CuSn₂ (#225)
functional: HISS
remark: doubtful
density of states N(E) averaged over approximately EF ± 0.4 eV: 0.445 states/eV per atom

Cs₂MoCl₄I₂ (#139)
functional: r2SCAN
a: 7.842 Å
c-axis length: 10.59 Å

Sr₄HfCoO₈ (#65), neutral O vacancy (V_O) (next to 1 Hf), 28 atoms per supercell
functional: HSE06
remark: doubtful: a hybrid seldom loses a moment, so this one has probably kept a false state from its start
computed largest gap near EF: 3.359 eV
computed energy gap between occupied and unoccupied states: 3.359 eV
total spin moment per cell: 0.000 μB
largest on-site spin moment: 0.000 μB

Sn₂Sb₂Se₅ (#164), As incorporated on the Sb sublattice (As_Sb), 1/8 substitution
functional: r2SCAN
computed largest gap near EF: 0.343 eV
computed energy gap between occupied and unoccupied states: 0.343 eV

YbPb (P4/mmm), (101) surface, 5.5 Å film
functional: PBEsol
workfunction: 3.45 eV

Ti₅Rh₃ (#229), Co incorporated on the Rh sublattice (Co_Rh), 1/12 substitution
functional: HSE06
density of states N(E) averaged over approximately EF ± 0.4 eV: 0.846 states/eV per atom

Co7Ag5Cu2 (P3m1)
functional: r2SCAN+rVV10
density of states N(E) averaged over approximately EF ± 0.4 eV: 0.611 states/eV per atom
spin polarisation near the Fermi level: -55.78 %
largest on-site spin moment: 1.996 μB

(110) Ba₂SrCa surface (#99), 6.8 Å thick layer
functional: PET-OMat-S (machine-learned potential)
surface energy: 0.24 J/m^2

(11-20) Cd₂Zn₃STe₄ surface (#160), 4.3 Å thick layer
functional: HSE06
mean distance to the closest neighbouring atom: 2.530 Å
geometric slab thickness excluding atomic radii: 3.031 Å
minimum distance between any two atoms: 2.271 Å

BaCaAsF, (101) film, about 8 Å thick (on the ordered crystal's own axes), with Zn for the outermost Ca
functional: r2SCAN
ionization potential: 4.19 eV

(110) HfCu₄Zn₄ surface (#139), 11.9 Å thick layer
functional: N12
remark: doubtful: it includes the strain energy of another functional's geometry
surface energy: 1.23 J/m^2

Hf₂ZnIn, (110)-oriented slab, approx. thickness 8 Å, Ga instead of the outermost In
functional: PBEsol
density of states N(E) averaged over approximately EF ± 0.2 eV: 0.887 states/eV per atom

La₂SnI₂ (#164), neutral Ar interstitial defect (Arᵢ), 35 atoms per supercell
functional: HSE06+D3(BJ)
computed largest gap near EF: 0.443 eV
computed energy gap between occupied and unoccupied states: 0.443 eV

AuBe5-type HfNi₅
functional: PET-OMat-S (machine-learned potential)
isotropic shear modulus μ (Hill approximation): 90.35 GPa
polycrystalline Young's modulus (Hill): 234.4 GPa
elastic stiffness constant C11: 297.1 GPa
elastic stiffness constant C12: 140.4 GPa
elastic stiffness constant C44: 99.38 GPa
Voigt-Reuss-Hill Poisson ratio ν_VRH: 0.297

Hf2Co4Ga3 (C2/m)
functional: r2SCAN
minimum distance between any two atoms: 2.391 Å

Ti₂GaN (#194), Hf incorporated on the Ti sublattice (Hf_Ti), 1/16 substitution
functional: HSE06
ΔE_sub: 0.54 eV

Ca2SnTe3 (Immm), (010) surface, 9.5 Å film
functional: r2SCAN
conduction band minimum below the vacuum level: 3.31 eV

Zn₄SSe₃ (#121), neutral Se vacancy (V_Se) (site 1 of 2), 32 atoms per supercell
functional: PBEsol
computed largest gap near EF: 1.554 eV
computed energy gap between occupied and unoccupied states: 1.554 eV

ScGa2Al3N6 (P3m1), O substituting for N (site 4 of 6), 1 in 18
functional: B3LYP
computed largest gap near EF: 3.321 eV
computed energy gap between occupied and unoccupied states: 0.000 eV

(11-20) CoPt₃ surface (#166), 6.8 Å thick layer
functional: optB88-vdW
remark: doubtful: it includes the strain energy of another functional's geometry
surface energy: 2.31 J/m^2

Sr₃IrO₆ (#148)
functional: HSE06
remark: not the ground state
a: 9.807 Å
c-axis length: 11.41 Å

(110) CsCl-type GdCu surface, 14.6 Å thick layer
functional: HSEsol
workfunction: 3.14 eV

InGa₃Se₄ (#10)
functional: PET-MAD-S 1.6+D3(BJ) (machine-learned potential)
minimum optical phonon frequency ω_min at the Γ point (imaginary modes negative): 17.32 cm⁻¹

HfAu5Zn4 (P4/mmm), (110) surface, 4.4 Å film
functional: PBEsol
computed E_gap: 0.00 eV